compound  system  method  remark  result
gas-phase dissociation n-C3F7⁻ → CF3CF2CF + F⁻  parent molecule: heptafluoropropyl radical  ωB97M-V//ωB97X-D3(BJ)  not checked against measurements  dissociation energy (T = 0 K) 3.43 eV
adsorbed Si2 on Al-terminated Al3Ta(110)  -  r2SCAN+rVV10//rev-vdW-DF2  the same calculation in rev-vdW-DF2 missed its lab check  E_form using SiH4 gas and H2 gas as references 0.27 eV
In-Ga-Zn oxide (amorphous, 1:3:2 metal atomic ratio)  Ga atom (bonded to 5 O; 3.18 Å from the defect) at an O vacancy holding one H (charge -1; as H on metal; the missing O was bonded to 3 Ga; nearest metals Ga at 1.4 Å, In at 2.1 Å, Zn at 2.4 Å, Ga at 3.3 Å and Ga at 3.4 Å)  DFT (r2SCAN)  not checked against measurements; a learned potential made the glass; metals trap two of the electrons, and in HSE06 such forms are almost never as stable as charge +1; without the cell's charged background, about 0.2 eV higher per unit of positive charge; with the core hole its sign may differ  initial-state Ga 1s core-level binding energy shift relative to the Ga average in the defect-free film -0.25 eV; initial-state chemical shift of the Ga 1s XPS binding energy from the same atom's defect-free value -0.10 eV
the reaction CHC* → C2* + H* on Al-terminated RuAl(100)  -  rev-vdW-DF2  -  length of the breaking C-H bond in the transition state 1.88 Å; magnitude of the imaginary frequency at the transition state in the rigid-slab approximation 559 1/cm; Q_ads^TS (Bader, net) -2.49 e; ZPE correction to the forward barrier -0.12 eV